Simulation summary

- Ga4Se3Te in P3m1, +1% biaxial strain parallel to (0001), zero out-of-plane strain: PBE+D3 electron effective mass m* 0.08 mₑ
- GaInS3 in P63/mmc: DFT (PBE) minimum optical phonon frequency ω_min at the Γ point (imaginary modes negative) -127.4 cm-1
- AlAs4Ga3N8 in P3m1, lattice parameters set to In4Ga3AlN8 values: DFT (PBEsol) N(E) within ~0.4 eV of E_F 0.194 states/eV per atom
- anatase hafnium oxide: DFT-LDA (remark: doubtful: it includes the strain energy of another functional's geometry) energy difference ΔE with respect to the Pca21 phase 70.88 meV atom⁻¹